At the DFT (r2SCAN) level, Y2Ni2O7 (Fd-3m, cubic) shows a net magnetic moment of 0.00 μB per atom. According to Boltzmann equation in PET-MAD, on a structure that the potential relaxed and DFT didn't, MgSc2S4 thiospinel (temperature: 300) has a mean lattice thermal conductivity at 300 K by the Boltzmann equation in a learned potential of 11.39 W/(m K), a lattice thermal conductivity in its best direction at 300 K by the Boltzmann equation in a learned potential of 11.39 W/(m K), a lattice thermal conductivity in its worst direction at 300 K by the Boltzmann equation in a learned potential of 11.39 W/(m K), a ratio of the best direction's lattice thermal conductivity to the worst's at 300 K by the Boltzmann equation in a learned potential of 1.00, a mean lattice thermal conductivity with one isotope of each element at 300 K by the Boltzmann equation in a learned potential of 11.49 W/(m K) and a mean width of the phonons, as a share of their frequency, at 300 K by the Boltzmann equation in a learned potential of 0.90 %. At the r²SCANh level, TiSn7O16 (Immm, orthorhombic) (remark: without LO-TO splitting) shows a highest zone-center phonon frequency of 789 cm⁻¹. According to r²SCAN+rVV10, Ba11InSb2As7 (Iba2, orthorhombic) has a density of 5.43 g/cm³, an energy above competing phases of -5 meV/atom and a cohesive energy of 3.90 eV/atom.